Simulation summary

| Formula | Space group | Case | Method | Result |
|---|---|---|---|---|
| Al (aluminum) | #167 | - | GGA-PBE | density of states N(E) averaged over approximately EF ± 0.2 eV 0.416 states/eV per atom |
| ordered PdGe0.25Si0.75 | #146 | - | r²SCAN | density of states N(E) averaged over approximately EF ± 0.2 eV 0.268 states/eV per atom |
| NbHf2Sc | #25 | -0.75% biaxial strain in the (001) plane | rSCAN | density of states N(E) averaged over approximately EF ± 0.2 eV 0.813 states/eV per atom; mean magnitude of the group velocity on the Fermi surface 3.247 10⁵ m/s |
| Al2Li3Pd3 | #25 | - | r²SCAN | density of states N(E) averaged over approximately EF ± 0.2 eV 0.377 states/eV per atom |
| SbTe | #194 | started as wurtzite | GGA-PBE | density of states N(E) averaged over approximately EF ± 0.2 eV 0.704 states/eV per atom; mean magnitude of the group velocity on the Fermi surface 5.207 10⁵ m/s |
| Ge7C | #156 | - | GGA-PBE | density of states N(E) averaged over approximately EF ± 0.2 eV 0.073 states/eV per atom |
| AlIn3N3As | #47 | - | DFT-LDA | density of states N(E) averaged over approximately EF ± 0.2 eV 0.143 states/eV per atom |
| ordered Ga1.5Al0.5NAs | #35 | +1% biaxial strain in the (001) plane | PBE+D3 | density of states N(E) averaged over approximately EF ± 0.2 eV 0.118 states/eV per atom; strain energy Es 1.117 meV/atom; average in-plane stress (tensile positive) 1.288 GPa |